According to a mean-field microkinetic model on r2SCAN+rVV10//rev-vdW-DF2 (worse than guessing on published processes), thermal (plasma-free) ALD of Ir on Ir(111), Ir(CH2CHCH2)3 + N2H4 chemistry (doses: 10 Pa for 2 s then 100 Pa for 10 s, with 5 s purges) (remark: this model missed its lab check; the precursor already loosens a ligand as it lands; the model has no sink for the precursor's carbon, so any that stays limits growth; self-limited growth) has a net growth per cycle (GPC) of Ir at 300 °C of 2.4 atoms/nm².